DFT (r2SCAN) gives 1/3[2-1-10](01-12) slip in aluminum(III) oxide (Al2O3) (space group R-3c) (cut between adjacent atomic planes with a spacing of 1.35 Å) a length of the slip vector, b of 4.759 angstrom.